| compound | symmetry | method | shear modulus [GPa] | Young's modulus [GPa] | Poisson ratio | density [g/cm³] | hydrostatic bulk modulus [GPa] | universal anisotropy index |
|---|---|---|---|---|---|---|---|---|
| KCd4P3 | R-3m, No. 166 | r2SCAN meta-GGA | 25.3 | 63.8 | 0.26 | 4.92 | 42.0 | 0.39 |